First-principles data

At the PET-OMAD-S+D3(BJ) (machine-learned potential) level, Sc2GaAlN4 (space group Cm) shows a volume per atom of 9.9 Å³/atom.
At the PET-OMat-S (machine-learned potential) level, CrMnNi6 (space group P4/mmm) shows a volume per atom of 11.1 Å³/atom.
At the HSE level, CsAuSe2 (space group No. 127) (at a pressure of 1.5 GPa) shows a volume per atom of 31.2 Å³/atom.
At the GFN1-xTB (tight binding) level, Ti2V2C3 (space group No. 12) ((001) in-plane biaxial strain of -2.25%) shows a volume per atom of 9.7 Å³/atom.
According to HSE, La3Ag3Si2Ge (space group P-62m) has a volume per atom of 23.2 Å³/atom.
At the rev-vdW-DF2 level, GeSc4Se7 (space group No. 164) (+0.75% strain applied along the [11-20] axis) shows a volume per atom of 23.9 Å³/atom.
At the PET-OMat-S (machine-learned potential) level, Ti2VIr2CoAl2 (space group No. 82) shows a volume per atom of 14.1 Å³/atom.
According to GGA-PBEsol, FeIrZn4 (space group No. 12) has a volume per atom of 13.0 Å³/atom.
At the r²SCAN level, TiTa2NiSi4 (space group No. 25) (at a pressure of 3 GPa) (remark: doubtful: it relaxed to a cell whose proportions differ from the given one's by over 8%) shows a volume per atom of 14.2 Å³/atom.
At the r²SCAN level, disodium cyanamide (Na2CN2) (space group No. 12) shows a volume per atom of 12.7 Å³/atom.
At the PET-OMat-S (machine-learned potential) level, SrMnSb2 (space group No. 129) ((001) in-plane biaxial strain of -0.75%) shows a volume per atom of 27.1 Å³/atom.
At the GGA-PBEsol level, SrAg2SiS3Se (space group No. 1) shows a volume per atom of 22.0 Å³/atom.